Calculated properties

Within r²SCAN+rVV10, the reaction Ge-Se + H2S → Ge-SH + H-Se of one molecule with one Ge-Se bond in GeSe2 in the amorphous state (attack on the Ge of an GeSe4 unit at one 2.4 Å bond chosen for a low saddle point, leaving Se shared by 2 Ge with a bridging angle of 81°) (remark: a learned potential made the glass) is found to have a calculated Eg (Γ point, unreacted cell without the molecule) of 1.04 eV, a calculated Γ-point band gap of the supercell in the pre-reaction complex of 1.04 eV, a calculated E_LUMO − E_HOMO at Γ for the TS cell of 1.04 eV and a calculated band gap Eg of the simulation cell (Γ point, product) of 1.07 eV.
The reaction Zr-O + NH3 → Zr-NH2 + H-O of one molecule with one Zr-O bond in Zr2Al2O7 in the amorphous state (at one representative 2.17 Å Zr–O bond, attacked Zr coordinated by 7 O, leaving O by 1 Al and 2 Zr at 97° and 107° to that bond) was studied in PBE0-D3(BJ) on r²SCAN+rVV10 geometries (remark: a learned potential made the glass; the attacked bond doesn't fully break), where its calculated E_LUMO − E_HOMO at Γ for the TS cell equals 5.62 eV and its calculated band gap Eg of the simulation cell (Γ point, product) equals 5.88 eV.